1. tetragonal TiAl (titanium aluminide) (P4/mmm), L1₀, compressive loading along [001], remaining stress components relaxed to zero: r2SCAN (remark: past the first instability in r2SCAN) shortest Ti-Ti distance (among the unstrained crystal's neighbours, at the highest stress) 2.95 Å, longest Ti-Ti distance (among the unstrained crystal's neighbours, at the highest stress) 2.95 Å, shortest Al-Al distance (among the unstrained crystal's neighbours, at the highest stress) 2.95 Å, longest Al-Al distance (among the unstrained crystal's neighbours, at the highest stress) 2.95 Å, shortest Ti-Al distance (among the unstrained crystal's neighbours, at the highest stress) 2.75 Å, longest Ti-Al distance (among the unstrained crystal's neighbours, at the highest stress) 2.75 Å